DFT results

According to DFT (r2SCAN), the ordered Ge0.5Si0.5O2(110) surface (C222_1) (14.9 Å film) has a specific surface energy of 1.14 J m-2.

According to PBE+D3(BJ), BiSbSTe2 (R3m) has a hole effective mass mh* harmonically averaged over directions of 0.136 m₀.